bare Ru(0001), band of the bend of CH bonded to two C and two Ru (mixed with the bend of CH bonded to two C and Ru; the higher in wavenumber of 2 such; one mode per cell) at the reacting site before the step C5H5* → C5H4* + H* (earlier: Cp is adsorbed alone), 1.0 nm² cell; rev-vdW-DF2 (remark: such values missed their lab check in r2SCAN+rVV10); vibrational frequency in the harmonic approximation: 875 cm⁻¹
hydroxylated α-cristobalite SiO2(101) (single silanols, 4.9 OH/nm²), band of the bend of OH bonded to La and Si (mixed with the Si-O stretch of OH bonded to La and Si; the 3rd highest in wavenumber of 3 such; one mode per cell) at the reacting site before the step La-O-H* + Hf(NMe2)4 → La-O-Hf(NMe2)3* + HNMe2 (earlier: LaCp3 binds at O-H and loses Cp as CpH, then H2O replaces the grafted group's Cp with OH, releasing CpH (twice)), A_cell = 1.6 nm²; r2SCAN+rVV10 (remark: such values missed their lab check in r2SCAN+rVV10; other bonds also changed, which the equation doesn't show); vibrational frequency in the harmonic approximation: 936 cm⁻¹
clean Si0.5Ge0.5(001)(2×1), band of the symmetric Si-H stretch of SiH2 bonded to two Si (one mode per cell) at the reacting site after the step Si2H6(g) → Si2H5* + H* (at the two atoms of one dimer (bare Si and bare Si)), A_cell = 2.5 nm²; GGA-PBEsol (remark: the product may have lower forms); vibrational frequency in the harmonic approximation: 2114 cm⁻¹
adsorbate-free Mo(110), band of the rock of CH3 bonded to three Mo (mixed with the torsion of CH3 bonded to three Mo; the lower in wavenumber of 2 such; one mode per cell) at the reacting site after the step AlMe3 → AlMe2* + Me*, A_cell = 1.1 nm²; r2SCAN+rVV10 (remark: such values missed their lab check in r2SCAN+rVV10; the product may have lower forms); vibrational frequency in the harmonic approximation: 469 cm⁻¹; harmonic wavenumber after deuteration (H → D): 336 cm⁻¹